Y2PS (C2/m)
functional: DFT-r2SCAN
cell volume per atom: 22 Å^3/atom

Li2Tl2STeSe2 (P1)
functional: HSEsol
direction-averaged hole mass m_h (harmonic mean): 0.362 m_0
modulus of rigidity (Hill average): 13.87 GPa
Hill Young's modulus E_H: 36.43 GPa
Γ-point frequency of the computational cell's topmost phonon branch: 375.4 cm-1
mixing energy relative to Li2Tl2STe3 and Li2Tl2SSe3 in the C2 structure: 3.853 meV/atom
ν_H: 0.313

Cu3TaS2Te2 (Cmm2)
functional: DFT-PBEsol
computed VBM–CBM gap: 1.1 eV

HfCl2 (R3m)
functional: rVV10
cell volume per atom: 21 Å^3/atom

SrPtZn2 (R-3m)
functional: DFT-PBEsol
cell volume per atom: 21 Å^3/atom

InGaSb (P63/mmc)
functional: rev-vdW-DF2
computed VBM–CBM gap: 0.0 eV

Al4Se3S3 (P1)
functional: DFT-PBEsol
formation energy per atom: -0.9 eV atom⁻¹

Sc4BS3 (Cmmm)
functional: DFT-PBEsol
formation energy per atom: -1.7 eV atom⁻¹

SrPt4Ag (F-43m)
functional: DFT-HSE06
formation energy per atom: -0.6 eV atom⁻¹

Ga3AlN3Sb (P3m1)
functional: optB86b-vdW
formation energy per atom: -0.4 eV atom⁻¹

CdHg2Cu2Te5 (R3m)
functional: DFT-r2SCAN
remark: without LO-TO splitting
highest phonon wavenumber at q = 0 (without LO–TO splitting): 165 cm-1

Au2In2BiSb (P-4m2), +2% biaxial strain in the (001) plane
functional: DFT-r2SCAN
lattice strain Δd/d_0 of the (001) planes: -2.266 %

Rb3PSe4 (I-43m)
functional: vdW-DF2
effective mass of electrons: 0.37 m_0

Ca3Ta2O8 (R-3m)
functional: DFT-r2SCAN
effective mass of electrons: 0.46 m_0

GaB2NAs2 (P3m1), external pressure of 3 GPa
functional: DFT-HSE06
computed VBM–CBM gap: 0.9 eV

Sc5FeS6 (P-31m)
functional: DFT-HSE06
remark: not the ground state
computed VBM–CBM gap: 0.0 eV